Computed values

OsHCl<sub>6</sub> in C2/m, No. 12, pressure: 2 GPa by r2SCAN+rVV10 => lattice parameter a 5.932 Å, lattice parameter b 10.09 Å, c lattice constant 5.893 Å, ρ 4.131 g/cm³, average nearest-neighbor distance 2.000 Å
HfAu<sub>2</sub>Mg in P4/mmm, No. 123 by SevenNet-l3i5 (machine-learned potential) => Voigt–Reuss–Hill shear modulus 18.53 GPa, VRH Young's modulus 52.46 GPa, elastic modulus C<sub>11</sub> 108.6 GPa, elastic modulus C<sub>12</sub> 93.94 GPa, elastic modulus C<sub>13</sub> 101.1 GPa, elastic modulus C<sub>33</sub> 146.7 GPa
Ba<sub>2</sub>Ni<sub>3</sub>S<sub>5</sub> in Cmmm, No. 65 by GGA-PBEsol => average volume per atom 22 Å³/atom
Ga<sub>3</sub>AlNSb<sub>3</sub> in Pmm2, No. 25 by SCAN+rVV10 => average volume per atom 24 Å³/atom
Mo<sub>3</sub>S<sub>5</sub>Te in P31m, No. 157 by rVV10 => E<sub>form</sub> -0.7 eV per atom
Mo4AlPt3 in Amm2 by r²SCAN => E<sub>form</sub> -0.3 eV per atom
HfTiMoZn in F-43m, No. 216 by AM05 => E<sub>form</sub> -0.1 eV per atom
YPt<sub>2</sub>NiB in P4/mmm, No. 123 by r2SCAN+rVV10 => E<sub>form</sub> -0.7 eV per atom